First-principles data

Ge$_{6}$Si (P1, triclinic), gallium on the germanium site (Ga$_{\mathrm{Ge}}$) (site 1 of 12), 1 out of 24
functional: r2SCAN meta-GGA
remark: doubtful: it includes the strain energy of another functional's geometry
substitution energy E$_{sub}$: 0.2 eV